Simulation summary

When Cu1 La1 O1 Se1 (P4/nmm) is measured, the band gap is 2.8 eV (direct). When Cu1 La1 O1 Se1 [P4/nmm] is calculated with vdW-DF-C09, the calculated band gap is 1.76 eV.